r2SCAN run on Hf5Ru4Ir (P4/mmm) finished: electrons per atom (filled shells, Hf 5d) = 2.9, band centre from the Fermi level (filled shells, Hf 5d) = -3.43 eV, electrons per atom (filled shells, Ru 4d) = 7.4, band centre from the Fermi level (filled shells, Ru 4d) = -3.14 eV, electrons per atom (filled shells, Ir 5d) = 7.9, band centre from the Fermi level (filled shells, Ir 5d) = -3.85 eV
r²SCAN+U run on BaPrMn2O5 (P4/mmm) finished: electrons per atom (filled shells, O 2p) = 5.1, band centre from the Fermi level (filled shells, O 2p) = -3.81 eV
r²SCAN+rVV10 run on Rb2CsAsBr6 (P2_1/c, No. 14) finished: electrons per atom (filled shells, Cs 5p) = 6.0, band centre from the valence band top (filled shells, Cs 5p) = -7.11 eV, electrons per atom (filled shells, Rb 4p) = 6.0, band centre from the valence band top (filled shells, Rb 4p) = -9.46 eV, electrons per atom (filled shells, As 4s) = 2.0, band centre from the valence band top (filled shells, As 4s) = -9.18 eV
r²SCAN+rVV10 run on YSrLiSe3 (C2/m, No. 12) finished: electrons per atom (filled shells, Y 4d) = 1.8, electrons per atom (filled shells, Se 4p) = 5.1, band centre from the valence band top (filled shells, Se 4p) = -1.79 eV
r²SCAN+rVV10 run on U2CdRb2Se6 (C2/m, No. 12) finished: electrons per atom (filled shells, Rb 4p) = 6.0, band centre from the Fermi level (filled shells, Rb 4p) = -11.71 eV, electrons per atom (filled shells, Cd 4d) = 10, band centre from the Fermi level (filled shells, Cd 4d) = -9.03 eV, electrons per atom (filled shells, U 6d) = 2.4, electrons per atom (filled shells, U 5f) = 2.9
r²SCAN+rVV10 run on PuAuTlTe3 (Cmcm, No. 63) finished: electrons per atom (filled shells, Tl 6s) = 1.9, band centre from the valence band top (filled shells, Tl 6s) = -4.88 eV, electrons per atom (filled shells, Tl 6p) = 1.1, electrons per atom (filled shells, Au 5d) = 9.7, band centre from the valence band top (filled shells, Au 5d) = -4.19 eV, electrons per atom (filled shells, Pu 6d) = 2.5
r²SCAN+rVV10 run on C21H21ClSn (R3, No. 146) finished: electrons per atom (filled shells, Sn 5s) = 1.1, band centre from the valence band top (filled shells, Sn 5s) = -6.88 eV, electrons per atom (filled shells, Sn 5p) = 1.7, electrons per atom (filled shells, C 2p) = 3.2, electrons per atom (filled shells, H 1s) = 0.7, band centre from the valence band top (filled shells, H 1s) = -5.37 eV
r2SCAN run on Ga3Zn2Mg (R-3m, No. 166) finished: electrons per atom (filled shells, Zn 3d) = 10, band centre from the Fermi level (filled shells, Zn 3d) = -7.88 eV, electrons per atom (filled shells, Ga 4s) = 1.3, band centre from the Fermi level (filled shells, Ga 4s) = -6.18 eV, electrons per atom (filled shells, Ga 4p) = 2.6, band centre from the Fermi level (filled shells, Ga 4p) = -3.90 eV
r2SCAN run on Zn3PdTi2 (Cmmm, No. 65) finished: electrons per atom (filled shells, Ti 3d) = 3.2, band centre from the Fermi level (filled shells, Ti 3d) = -1.64 eV, electrons per atom (filled shells, Pd 4d) = 9.5, band centre from the Fermi level (filled shells, Pd 4d) = -3.47 eV, electrons per atom (filled shells, Zn 3d) = 9.9, band centre from the Fermi level (filled shells, Zn 3d) = -7.44 eV
r²SCAN+rVV10 run on TiTl2Br6 (P2_1/c, No. 14) finished: electrons per atom (filled shells, Tl 6s) = 2.0, band centre from the valence band top (filled shells, Tl 6s) = -3.42 eV, electrons per atom (filled shells, Tl 6p) = 0.8, electrons per atom (filled shells, Ti 3d) = 2.5, electrons per atom (filled shells, Br 4p) = 5.3, band centre from the valence band top (filled shells, Br 4p) = -1.79 eV
r2SCAN run on ScYCTe (P6_3mc, No. 186) finished: electrons per atom (filled shells, Y 4d) = 2.0, electrons per atom (filled shells, Sc 3d) = 1.7, electrons per atom (filled shells, C 2p) = 3.5, band centre from the Fermi level (filled shells, C 2p) = -1.84 eV, electrons per atom (filled shells, Te 5s) = 1.7, band centre from the Fermi level (filled shells, Te 5s) = -11.63 eV
r2SCAN run on Ni6Sc2B (R-3m, No. 166) finished: electrons per atom (filled shells, Sc 3d) = 1.9, band centre from the Fermi level (filled shells, Sc 3d) = -3.08 eV, electrons per atom (filled shells, Ni 3d) = 8.9, band centre from the Fermi level (filled shells, Ni 3d) = -2.48 eV, electrons per atom (filled shells, B 2p) = 2.9, band centre from the Fermi level (filled shells, B 2p) = -4.83 eV